Calculated properties

## melt-quenched amorphous SiBaBYOxNy (Si:Ba:B:Y = 84:6:5:5, O:N = 78:22)
r2SCAN+rVV10 results
remark: a learned potential made the glass
average Born effective charge of B: 2.16 e
average Born effective charge of Ba: 2.60 e
average Born effective charge of N: -2.03 e
average Born effective charge of O: -1.75 e
average Born effective charge of Si: 3.13 e
average Born effective charge of Y: 3.49 e

## melt-quenched amorphous As0.42S0.58
r2SCAN+rVV10 results
remark: a learned potential made the glass
average Born effective charge of As: 1.83 e
average Born effective charge of S: -1.32 e

## amorphous Al70Hf18Si12 oxynitride with 50% N
r2SCAN+rVV10 results
remark: a learned potential made the glass
average Born effective charge of Al: 2.78 e
average Born effective charge of Hf: 4.42 e
average Born effective charge of N: -2.56 e
average Born effective charge of O: -2.16 e
average Born effective charge of Si: 3.19 e

## amorphous Ge31Ga11Se48Te10
r2SCAN+rVV10 results
remark: a learned potential made the glass
average Born effective charge of Ga: 2.44 e
average Born effective charge of Ge: 2.25 e
average Born effective charge of Se: -1.76 e
average Born effective charge of Te: -1.23 e